Computed values

Cu_Ga + H near the interface of amorphous SiO₂ on amorphous InGaZnO₄, depth in a-InGaZnO₄ = 2.8 Å, relative to interface 1 / HSE06 (remark: one site in one model; one charge is only metastable; the glass itself may hold the carrier; not checked against measurements) / transition level above valence band of amorphous InGaZnO4 (0/-1): 2.93 eV
V_GaH_3 near the interface of amorphous Al₂O₃ on amorphous InGaZnO₄, depth in a-InGaZnO₄ = 2.2 Å, relative to interface 1 / HISS (remark: one site in one model; includes a wider rearrangement of the stack; the same calculation in HSE06 missed its lab check) / transition level above valence band of amorphous InGaZnO4 (+3/+2): 1.63 eV
Zn_Hf point defect close to the interface of amorphous HfO₂ on amorphous InGaZnO₄, d = 2.6 Å from interface 2 into a-HfO₂, local coordination 6 × O / r2SCAN (remark: one site in one model; the glass itself may hold the carrier; includes a wider rearrangement of the stack; involves a charge at which the stack's own anions bond to each other; not converged with the cell's size; the same calculation in HSE06 missed its lab check) / transition level above valence band of amorphous InGaZnO4 (+1/-2): 0.82 eV